Simulation summary

CrCoPt2 (P4/mmm) / PBEsol (remark: doubtful) / c13 170.4 GPa / c33 384.6 GPa / c44 171.9 GPa / maximum local spin moment 2.579 μ_B / isotropic Poisson ratio (VRH) 0.250 / polycrystalline longitudinal elastic wave velocity vl 5.248 km/s
AuSn2Sb (gold tin antimonide) (No. 160) / PBEsol / c13 62.42 GPa / c33 90.74 GPa / c44 22.94 GPa / isotropic Poisson ratio (VRH) 0.399 / polycrystalline longitudinal elastic wave velocity vl 3.081 km/s / transverse sound velocity vt of the polycrystalline aggregate 1.265 km/s
Mn-Pd-Ni compound Mn2PdNi9 (No. 123) / PBEsol / c13 161.4 GPa / c33 281.3 GPa / c44 137.5 GPa / maximum local spin moment 3.090 μ_B / isotropic Poisson ratio (VRH) 0.291
Ta-Rh-Co-Zn compound TaRhCoZn (No. 119) / PBEsol / c13 208.9 GPa / c33 311.2 GPa / c44 123.1 GPa / isotropic Poisson ratio (VRH) 0.334 / polycrystalline longitudinal elastic wave velocity vl 5.272 km/s / transverse sound velocity vt of the polycrystalline aggregate 2.630 km/s
InGeO3 (P-31m) / PBEsol / c13 67.57 GPa / c33 138.8 GPa / c44 30.22 GPa / isotropic Poisson ratio (VRH) 0.322 / polycrystalline longitudinal elastic wave velocity vl 5.564 km/s / transverse sound velocity vt of the polycrystalline aggregate 2.851 km/s
ordered BeSe0.5Te0.5 (No. 122) / PBEsol / c13 46.62 GPa / c33 113.8 GPa / c44 58.35 GPa / isotropic Poisson ratio (VRH) 0.223 / polycrystalline longitudinal elastic wave velocity vl 5.216 km/s / transverse sound velocity vt of the polycrystalline aggregate 3.113 km/s
Nb-Au-Ag compound NbAu2Ag (No. 160) / PBEsol / c13 124.8 GPa / c33 250.8 GPa / c44 44.63 GPa / isotropic Poisson ratio (VRH) 0.443
InAlSe3 (R3m) / LDA / c13 17.74 GPa / c33 43.17 GPa / c44 9.39 GPa / isotropic Poisson ratio (VRH) 0.293
Fe5Co4Pd (P4/m) / PBEsol / c13 186.8 GPa / c33 222.5 GPa / c44 127.1 GPa / maximum local spin moment 2.800 μ_B / isotropic Poisson ratio (VRH) 0.360 / polycrystalline longitudinal elastic wave velocity vl 5.663 km/s
Y2SnC (R-3m) / PBEsol / c13 43.58 GPa / c33 160.0 GPa / c44 47.67 GPa / isotropic Poisson ratio (VRH) 0.245 / polycrystalline longitudinal elastic wave velocity vl 5.068 km/s / transverse sound velocity vt of the polycrystalline aggregate 2.945 km/s
YFeGe (yttrium iron germanide) (No. 139) / PBEsol / c13 64.68 GPa / c33 139.8 GPa / c44 44.12 GPa / maximum local spin moment 0.343 μ_B / isotropic Poisson ratio (VRH) 0.246 / polycrystalline longitudinal elastic wave velocity vl 5.123 km/s
Pb5CdS6 (lead cadmium sulfide) (No. 164) / PBEsol / c13 49.64 GPa / c33 90.36 GPa / c44 38.71 GPa / isotropic Poisson ratio (VRH) 0.310 / polycrystalline longitudinal elastic wave velocity vl 3.650 km/s / transverse sound velocity vt of the polycrystalline aggregate 1.915 km/s
ordered In0.4Al0.6P (No. 160) / PBEsol / c13 43.21 GPa / c33 149.9 GPa / c44 34.20 GPa / isotropic Poisson ratio (VRH) 0.284 / empirical-model Hv 5.925 GPa / polycrystalline longitudinal elastic wave velocity vl 6.133 km/s
Ti-Ru-Pt-Al compound TiRuPtAl (No. 99) / PBEsol / c13 145.8 GPa / c33 395.5 GPa / c44 92.25 GPa / isotropic Poisson ratio (VRH) 0.325 / polycrystalline longitudinal elastic wave velocity vl 5.541 km/s / transverse sound velocity vt of the polycrystalline aggregate 2.819 km/s
La-In-Al compound LaInAl (No. 187) / PBEsol / c13 49.20 GPa / c33 63.20 GPa / c44 59.79 GPa / isotropic Poisson ratio (VRH) 0.225 / polycrystalline longitudinal elastic wave velocity vl 4.419 km/s / transverse sound velocity vt of the polycrystalline aggregate 2.633 km/s
Ag-Au-Pd-Sn compound AgAuPdSn (No. 156) / PBEsol / c13 110.0 GPa / c33 187.5 GPa / c44 25.80 GPa / isotropic Poisson ratio (VRH) 0.421 / polycrystalline longitudinal elastic wave velocity vl 3.372 km/s / transverse sound velocity vt of the polycrystalline aggregate 1.242 km/s